formula  case  method  remark  barrier height from the adsorbed reactant to the transition state [eV]  apparent activation energy relative to the gas-phase reactant [eV]
elementary step Ru(PF3)5* → Ru(PF3)4* + PF3* on Ru(0001) at an N precoverage of 3.8 nm⁻²  1.59 nm² cell  optB88-vdW//rev-vdW-DF2  the same calculation in rev-vdW-DF2 missed its lab check on clean surfaces' barriers; the barrier may be too high, as the path starts above the reactants' lowest state; further bonds break past the saddle  1.07  0.18